| compound | symmetry | method | interband ε2 (3 eV) | interband ε2 (5 eV) |
|---|---|---|---|---|
| SrCaPt2Ga4 | Amm2 | r²SCAN | 10 | 5.6 |